DFT results

PET-MAD-S 1.6 (machine-learned potential) run on delafossite PtCoO2, (0001) in-plane biaxial strain of -2.25% finished: average volume per atom = 9.8 Å³ per atom